Simulation summary

PBEsol gives tetragonal CsKH2Br4 (I422, #97) a CBM effective mass of 0.35 m_0. PBEsol predicts that ZnMg3S4 (Fmm2) has a CBM effective mass of 0.23 m_0.